Simulation summary

PET-OMat-S (machine-learned potential) predicts that AuGaTe2(11-20) (P3m1) (6.6-Å-thick slab) has a surface energy of 0.13 J/m2.
PBEsol+U predicts that Cu2InAlO4(11-20) (P-3m1) (4.6-Å-thick slab) (remark: doubtful: it includes the strain energy of another functional's geometry) has a surface energy of 1.19 J/m2.
PBEsol predicts that chalcopyrite ZnGeAs2(110) (I-42d) (10.2-Å-thick slab) has a surface energy of 0.72 J/m2.
MACE-MPA-0 (machine-learned potential) predicts that Ru2CoNi(110) (Pmmm) (8.4-Å-thick slab) has a surface energy of 2.15 J/m2.
r2SCAN predicts that the (010) surface of AlTaO4 (Pbcn) (11.3 Å film) has a surface energy of 1.40 J/m2.
LDA predicts that SnS2(110) (I-42d) (5.7-Å-thick slab) has a surface energy of 0.31 J/m2.
PBE gives MoRu(11-20) (P-6m2) (5.5-Å-thick slab) (remark: doubtful: it includes the strain energy of another functional's geometry) a surface energy of 2.70 J/m2.
PBE predicts that the (001) surface of CdO (Fm-3m) (11.8 Å film) (remark: doubtful: it includes the strain energy of another functional's geometry) has a surface energy of 0.46 J/m2. When CdO (Fm-3m) is measured, the mean surface energy is 0.5 J/m² (rough surface enthalpy from heat of dissolution of powder, heat of solution calorimetry).